DFT results

[optB88-vdW] ZrV2O7 (Pa-3), Pd substituting for Zr, 1 in 4 (remark: doubtful: it includes the strain energy of another functional's geometry): energy of substitution = 11.13 eV
[r2SCAN+D3(BJ)] rhombohedral Zn2In2S5 (R3m, #160), point defect Ag_Zn (site 1 of 2), substituted fraction x = 1/8: energy of substitution = 1.60 eV
[rMS-RPBEl] CeIrIn5 (P4/mmm), Sn substituting for In (12-fold site), 1 in 20 (remark: doubtful: it includes the strain energy of another functional's geometry): energy of substitution = -0.16 eV
[SevenNet-l3i5 (machine-learned potential)] rhombohedral BeHg6Te7 (R3, #146), point defect Cd_Hg (site 1 of 2), substituted fraction x = 1/12: energy of substitution = -0.59 eV